DFT (r2SCAN) run on amorphous InGaZnO4 with a low mass density of 5.24 g cm⁻³, Zn atom (bonded to 4 O; 2.86 Å from the defect) at an O vacancy (charge 0; the missing O was bonded to 2 Ga and 1 Zn; nearest metals Ga at 1.7 Å, Ga at 1.8 Å, Zn at 1.9 Å, Zn at 2.9 Å and Zn at 3.6 Å) (remark: such values missed their lab check; a learned potential made the glass) finished: quadrupole coupling C_Q of ⁶⁷Zn = 35.5 MHz, field-gradient asymmetry η = 0.54
r2SCAN+rVV10 run on AlH3(NEtMe2) adsorbed on hydroxylated α-Al2O3(0001), with 15.3 bridging OH per nm², molecular adsorbate, areal density 0.73 nm⁻² finished: shortest bond from adsorbate Al to surface O = 1.99 Å, largest change in Al-N bond length on adsorption = 0.182 Å, largest change in Al-H bond length on adsorption = 0.036 Å, largest change in C-N bond length on adsorption = -0.011 Å
PBE0-D3(BJ) run on gaseous [LaBr3]2 finished: dipole moment = 3.86 D, HOMO energy = -8.03 eV, calculated HOMO-LUMO gap = 5.23 eV, zero-point energy = 11.4 kJ/mol, standard entropy at 298 K = 587 J/(mol K), harmonic wavenumber of the strongest infrared band = 217 cm-1
r2SCAN+rVV10 run on amorphous SiO2 surface at a coverage of 4.1 OH per nm², surface O atom (bonded to Si, and to C of the adsorbate; 2.1 Å below the adsorbate-free surface's top heavy atom) beside reacted acetone (inserted into a surface Si-O bond), at a coverage of 0.69/nm² (remark: one small patch, and a learned potential made the glass; the surface is metastable, as it has a lower form; other products may be lower) finished: bond length O-Si = 1.62 Å, bond length O-C (to the adsorbate) = 1.42 Å
r2SCAN+rVV10//rev-vdW-DF2 run on the reaction AlHCl2* → AlHCl* + Cl* on Rh(111) (remark: this method puts whole depositions too far uphill; a bond is so stretched that an adsorbate may be little more than its pieces; the slab's lower magnetic state isn't used) finished: reaction energy (each species adsorbed separately) = -0.23 eV
PBE0-D3(BJ) run on the gas-phase reaction MoO2(Me-amd)2 → MoO2(Me-amd) + Me-amd, Me-amd: N,N'-dimethylacetamidinato (remark: not checked against measurements) finished: bond dissociation enthalpy at 298 K = 262.6 kJ/mol, reaction entropy at 298 K and 1 bar = 211 J/(mol K)
RPBE-D3//r2SCAN+rVV10 run on InCl3 adsorbed on the clean, buckled-dimer Si(100)-p(2×2) surface, coverage 0.85 per nm², reacted: split into In (on Si) and 3 × Cl (on Si), 3 In-Cl bonds opened (remark: the same calculation in r2SCAN+rVV10 missed its lab check; counts from the monomer, though the vapour can be largely dimers; other products may be lower) finished: reactive adsorption energy from the gas (negative if exothermic) = -4.35 eV
ωB97M-V//ωB97X-D3(BJ) run on gas-phase dissociative electron attachment e⁻ + TaMeCl3 → TaCl3 + CH3⁻ (remark: not checked against measurements; a ground state's spin is unsure; spin-contaminated) finished: thermochemical threshold energy at 0 K = 2.74 eV
r2SCAN+rVV10 run on RuO4(ads) on surface-fluorinated monoclinic-phase ZrO2(-111) with 18.0 F per 100 Å², molecular adsorbate, areal density 0.75 nm⁻² (remark: not checked against measurements; the surface is metastable, as it has a lower form) finished: adsorption energy (negative if bound) = -0.67 eV
r2SCAN+rVV10 run on amorphous Si3N4 with surface densities of 4.3 NH2 and 4.3 NH per nm², reaction [C5H7O2]* + MoO2Br2 → Br* + [C5H7O2]MoO2Br at a full inhibitor layer of acetylacetone (enol) (bound by Hacac + NH2* → C5H7O2* + NH3; 3.4 per nm²), surface cell area 1.16 nm² (remark: one patch of a glass that a learned potential made; the slab has a lower form) finished: reacting Mo-O distance at the transition state = 2.46 Å, reacting Br-Si distance at the transition state = 2.64 Å, reacting Mo-Br distance at the transition state = 2.57 Å, reacting O-Si distance at the transition state = 2.40 Å
r2SCAN+rVV10 run on H-adsorbed Cu(111) (θ = 6.1 H/nm², initially adsorbate-free surface), removal of one surface atom as CuH(g), 0.66 nm² supercell (remark: not checked against measurements; an upper bound) finished: removal energy (at the easiest site found, with any ligands taken from the surface) = 4.59 eV
harmonic transition-state theory on optB88-vdW//rev-vdW-DF2 run on reaction MoCl* → Mo* + Cl* on Mo(321) precovered with 7.2 Cl per nm², supercell area of 1.11 nm² (remark: the same calculation in rev-vdW-DF2 missed its lab check on clean surfaces' barriers; the layer rearranges into a higher form than its reference, and a lower one may exist; an adsorbed state may be short-lived; the barrier may be far too high, as the path may not begin at the reactant's lowest pose; the saddle has no imaginary mode on a rigid slab; may be too fast, as any rise to the separated fragments isn't counted) finished: log10 of the forward rate constant in s⁻¹ (200 °C) = 2.5, log10 of the forward rate constant in s⁻¹ (300 °C) = 4.3, log10 of the forward rate constant in s⁻¹ (400 °C) = 5.5
DD-PBE0 run on Cl_O in amorphous In-Ga-Zn-O (In:Ga:Zn = 3:1:1), parent site O, CN = 3: Ga (1.83 Å), In (2.07 Å), In (2.20 Å) (remark: a learned potential made the glass; not checked against measurements; one site in one model) finished: reaction energy of filling the O vacancy (negative if favourable) (from ½Cl2, charge 0 when empty and +1 when filled, Fermi level at the conduction band minimum) = -0.87 eV, reaction energy of filling the O vacancy (negative if favourable) (from ½Cl2, charge +2 when empty and +1 when filled, Fermi level at the conduction band minimum) = -1.70 eV
r2SCAN ΔSCF on r2SCAN+rVV10 geometries run on HfO2(-111) (monoclinic, hydroxylated, 2.3 terminal OH nm⁻² + 2.3 bridging OH nm⁻²), surface Hf atom (bonded to 6 O, and to Br of the adsorbate; 1.8 Å below the adsorbate-free surface's top heavy atom; one of 3 alike) beside reacted HfBr4 (split into Br3Hf (on Hf and O) and Br (on Hf)), at a coverage of 0.76/nm² (remark: its lab check passed, but had no case like this; other products may be lower; less sure for a transition metal in a compound) finished: core-level Hf 4f7/2 binding-energy shift (relative to the substrate's own line) = 0.13 eV, initial-state part of the Hf 4f7/2 shift (relative to the substrate's own line) = 0.15 eV, final-state (screening) part of the Hf 4f7/2 shift (relative to the substrate's own line) = -0.02 eV
harmonic transition-state theory on optB88-vdW//rev-vdW-DF2 run on the reaction Ru(CH3)Cp(CO)* → Ru(CH3)(Cp)* + CO* on Ru(0001) (remark: the same calculation in rev-vdW-DF2 missed its lab check on barriers) finished: log10 of the forward rate constant in s⁻¹ (200 °C) = 11.9, log10 of the forward rate constant in s⁻¹ (300 °C) = 12.2, log10 of the forward rate constant in s⁻¹ (400 °C) = 12.4, log10 of the backward rate constant in s⁻¹ (300 °C, per site at unit coverages) = 7.2
r2SCAN on r2SCAN+rVV10 geometries run on clean RuAl(110), surface Ru atom (bonded to 6 Al and 4 Ru, and to S of the adsorbate; 0.2 Å above the adsorbate-free surface's top heavy atom; one of 2 alike) beside reacted SF4 (split into FS (on Ru), F (on Al) and 2 × F (on Al and Ru)), at a coverage of 1.00/nm² (remark: other products may be lower) finished: Bader charge of Ru (ground state) = -1.12 e, Bader charge of Ru (with the core hole, counting its charge) = -1.10 e